{"formula": "monoclinic Ga₂S₃", "case": "Pb-for-Ga substitution (Pb_{Ga}) (site 2 of 2), substituted fraction x = 1/12", "xc": "HLE17", "total spin magnetic moment of the cell [μ_B]": 0.994, "maximum local spin moment [μ_B]": 0.268}
{"formula": "ZnMoO4", "sg": "P2/c", "case": "Pd substituting for Zn, 1 in 4", "xc": "r2SCAN meta-GGA", "substitutional energy [eV]": 3.10}
{"formula": "ZrCo2As2", "sg": "P4/nmm", "case": "(100) surface, 7.9 Å film", "xc": "DFT (PBEsol)", "work function [eV]": 4.45}
{"formula": "ScNbC2", "sg": "P63/mmc", "case": "La substituting for Sc, 1 in 8", "xc": "r2SCAN+SOC", "remark": "doubtful: it includes the strain energy of another functional's geometry", "substitutional energy [eV]": 3.30}
{"formula": "NbAsSe₅", "case": "two-dimensional (2D) nanosheet", "xc": "DFT (PBEsol)", "electronic DOS in a window of about ±0.4 eV centered on the Fermi energy [states/eV per atom]": 0.332}
{"formula": "IrCoZn₆", "sg": "Pmm2, orthorhombic", "case": "Ga-for-Zn substitution (Ga_{Zn}) (site 1 of 4), substituted fraction x = 1/24", "xc": "AM05", "electronic DOS in a window of about ±0.4 eV centered on the Fermi energy [states/eV per atom]": 0.439}
{"formula": "RbIn5S8", "sg": "C2/m", "case": "As substituting for S (site 2 of 4), 12.5% As", "xc": "HSE06 hybrid DFT", "remark": "doubtful: a missing or small moment may come from starting with too little spin, or none", "computed widest gap in the density of states around EF [eV]": 0.738, "total spin magnetic moment of the cell [μ_B]": 0.000, "maximum local spin moment [μ_B]": 0.000}
{"formula": "Ca₆AuZn₅", "sg": "C2/m, monoclinic", "case": "In-for-Zn substitution (In_{Zn}) (next to 8 Ca), substituted fraction x = 1/15", "xc": "r2SCAN meta-GGA", "electronic DOS in a window of about ±0.4 eV centered on the Fermi energy [states/eV per atom]": 0.595}
{"formula": "V₂WMo₂ (0001)", "sg": "R3̄m, rhombohedral", "case": "13.3-Å-thick slab", "xc": "r2SCAN meta-GGA", "computed bandgap [eV]": 0.00}
{"formula": "SnZrBr6", "sg": "R-3", "case": "(11-20) surface, 17.1 Å film", "xc": "DFT (PBEsol)", "E_vac − E_CBM [eV]": 4.83}
{"formula": "KBrF₄", "sg": "I4/mcm, tetragonal", "case": "Se-for-F substitution (Se_{F}), substituted fraction x = 1/16", "xc": "r2SCAN meta-GGA", "computed energy separation between the highest filled and lowest empty states [eV]": 1.204}
{"formula": "Cu₂Sn", "sg": "P4/nmm, tetragonal", "case": "Ga-for-Sn substitution (Ga_{Sn}), substituted fraction x = 1/8", "xc": "r2SCAN+SOC", "electronic DOS in a window of about ±0.4 eV centered on the Fermi energy [states/eV per atom]": 0.307}
{"formula": "η-Fe₅Si₃", "case": "Ru-for-Fe substitution (Ru_{Fe}) (8-fold site), substituted fraction x = 1/20", "xc": "MGGAC", "electronic DOS in a window of about ±0.4 eV centered on the Fermi energy [states/eV per atom]": 0.655, "spin polarisation in the vicinity of the Fermi level [%]": -61.20, "total spin magnetic moment of the cell [μ_B]": 38.23, "maximum local spin moment [μ_B]": 2.443}
{"formula": "V3AsN", "sg": "Cmcm", "xc": "PET-OMAD-S (machine-learned potential)", "volume per atom [A^3/atom]": 11.6}
{"formula": "CoPdAs₆ (100)", "sg": "C2/m, monoclinic", "case": "8.4-Å-thick slab", "xc": "SG4", "work function [eV]": 4.53}
{"formula": "Pb₂SnSTe₂", "sg": "P3m1, trigonal", "xc": "HSE06 hybrid DFT", "volume per atom [A^3/atom]": 31.1}